DFT results

At the GGA-PBEsol level, Pb5Se3Te2 [C2/m] (remark: doubtful: it relaxed to a cell whose proportions differ from the given one's by over 8%) shows a hole mass (harmonic mean over directions) of 0.108 m_e.

At the GGA-PBEsol level, Zn2HfSiO6 [R3] shows a hole mass (harmonic mean over directions) of 2.901 m_e.

According to r2SCAN meta-GGA, Ga2InN3 [R3] (-0.8% uniaxial strain along [0001]) has a hole mass (harmonic mean over directions) of 0.354 m_e, an energy relative to the unstrained cell of 0.762 meV/atom and a uniaxial stress, positive in tension of -2.253 GPa.

According to GGA-PBEsol, SrLaGaO<sub>4</sub> [I4mm] (+1.5% biaxial strain in the (110) plane, other dimensions held) (remark: doubtful) has a hole mass (harmonic mean over directions) of 2.477 m_e.

At the GGA-PBEsol level, SiCO<sub>4</sub> [C2] (at 5 GPa) (remark: doubtful) shows a hole mass (harmonic mean over directions) of 6.022 m_e.

At the GLLB-SC level, a nanosheet of PbCdBr<sub>4</sub> (+0.5% biaxial strain in its plane) shows a hole mass (harmonic mean over directions) of 1.236 m_e.

According to GGA-PBEsol, Sc<sub>3</sub>GaAl<sub>2</sub>N<sub>6</sub> [Cm] (+1.12% shear strain between [100] and [001]) has a hole mass (harmonic mean over directions) of 1.516 m_e, an energy relative to the unstrained cell of 0.488 meV/atom and a shear stress of 1.148 GPa.

At the DFT-LDA level, Li2TeO3 [Cc] (+0.5% biaxial strain in the (100) plane) (remark: doubtful) shows a hole mass (harmonic mean over directions) of 2.329 m_e.